Simulation summary

formula; case; method; remark; result
In-Ga-Zn oxide (amorphous, 4:1:1 metal atomic ratio); "In atom (neighbours O at 2.07, 2.08, 2.12, 2.24 and 2.34 Å; nearest metal Zn at 3.00 Å; 2.47 Å from the defect) at an O vacancy holding one H (charge 0; as H on metal; the missing O was bonded to 2 In, 1 Ga and 1 Zn; nearest metals Zn at 1.9 Å, In at 1.9 Å, Zn at 2.7 Å, In at 2.7 Å and In at 3.5 Å)"; HSE06 on r²SCAN geometries; "not checked against measurements; a learned potential made the glass; it may ionize in a larger cell; this method's Ga and In couplings were 30 to 70% too small in two measured radicals; the isotropic part lacks core polarization; this form is never the stable one in HSE06"; "¹¹⁵In Fermi contact hyperfine coupling 44.6 MHz; principal hyperfine parameter A_ii of ¹¹⁵In (smallest in magnitude) 40.7 MHz; principal value of A(¹¹⁵In) with the second-largest magnitude 41.5 MHz; largest-magnitude principal value of the ¹¹⁵In hyperfine tensor 51.5 MHz"
pristine GaAs (110) facet; Cl atom (bonded to Ga of the surface) of the adsorbed product of the step MoO2Cl2 → MoO2Cl* + Cl*, surface coverage 0.74 nm⁻²; PBEsol ΔSCF on r²SCAN+rVV10 geometries; "its lab check passed, but had no case like this; the product may have lower forms"; Cl 2p3/2 XPS binding energy referred to the vacuum level of the surface before adsorption and calibrated to a single measured peak 202.95 eV
an isolated pair of neutral Li and Ag atoms; lowest electronic state found, spin-unrestricted; scalar-relativistic r²SCAN; -; "number of excess majority-spin electrons at a distance of 0.35 Å 0.00; number of excess majority-spin electrons at a distance of 0.4 Å 0.00; number of excess majority-spin electrons at a distance of 0.45 Å 0.00; number of excess majority-spin electrons at a distance of 0.5 Å 0.00; number of excess majority-spin electrons at a distance of 0.6 Å 0.00; number of excess majority-spin electrons at a distance of 0.7 Å 0.00"
free-standing rutile (P42/mnm) GeO2(001) slab with 7 cation layers; adsorbate-free; r²SCAN+rVV10; not checked against measurements; "effective coordination number (ECoN) of cation layer 1, counted from the surface (average of the two surfaces) 4.0; effective coordination number (ECoN) of cation layer 2, counted from the surface (average of the two surfaces) 5.8; effective coordination number (ECoN) of cation layer 3, counted from the surface (average of the two surfaces) 6.0; effective coordination number (ECoN) of cation layer 4, counted from the surface (average of the two surfaces) 6.0"
amorphous InGaZnO4 generated with a cooling rate of 3 K/ps; "Zn atom (neighbours O at 1.93, 1.95 and 2.03 Å; H at 1.65 Å; nearest metal Zn at 2.54 Å; 1.65 Å from the defect) at an O vacancy holding two H (charge 0; as two H on metals; the missing O was bonded to 1 In, 1 Ga and 1 Zn; nearest metals Zn at 2.1 Å, In at 2.1 Å, Zn at 2.7 Å, Ga at 3.0 Å and Ga at 3.1 Å)"; HSE06 on r²SCAN geometries; "such values missed their lab check; a learned potential made the glass"; "⁶⁷Zn NQCC (C_Q) -14.6 MHz; quadrupolar asymmetry 0.72"
W(CH3C(CH2)(CH3)N)((CH3)3CN) adsorbed on W(110); -; rev-vdW-DF2; a ligand is bound by another atom than usual; "shortest tungsten-tungsten bond from adsorbate to surface 2.47 angstrom; shortest C–W bond length between adsorbate and surface 2.29 angstrom; shortest H–W bond length between adsorbate and surface 2.06 angstrom; shortest N–W bond length between adsorbate and surface 2.07 angstrom; C–H bond length in the adsorbate 1.15 angstrom; longest C–C bond in the adsorbed species 1.55 angstrom"
clean (111) surface of iridium; Ru atom (bonded to 4 O, and to Ir of the surface) of intact adsorbed RuO4, surface coverage 0.98 nm⁻²; RPBE ΔSCF on r²SCAN+rVV10 geometries; "its lab check passed, but had no case like this; its calibration, in a metal, may not carry over; at best metastable, as a reacted form is lower; less sure for a transition metal in a compound"; BE(Ru 3d5/2) relative to the Fermi edge with single-line experimental calibration 282.11 eV
(001)-oriented ferroelectric BaTiO3 film (P4mm) sandwiched between short-circuited TiC(001) electrodes; 16 cation planes thick, ending in TiO2 below and BaO above, rock-salt TiC strained to fit the film, abrupt single-domain model, polarized away from the top interface; TASK on r²SCAN+rVV10 geometries; "the same calculation in HSE06 missed its lab check; the electrode is strained by up to 8.2%; sensitive to the k-mesh; carriers spilled into the film in r2SCAN+rVV10, so barriers and fields reflect a pinned band edge, not the interface"; "Schottky barrier for electrons Φ_Bn (P away from the contact) -0.13 eV; E_C − E_F at the interface that the polarisation points towards -0.11 eV; hole barrier Φ_h at the interface with negative bound polarization charge 2.75 eV; p-type Schottky barrier with polarisation pointing towards the interface 2.73 eV"